DFT results

Compound; Symmetry; System; Functional; Computed band gap Eg [eV]
NbZnIn₂; P4/mmm; -; DFT (LDA); 0.00
BaSrPtGa; R3m; at 2 GPa; DFT-r2SCAN; 0.00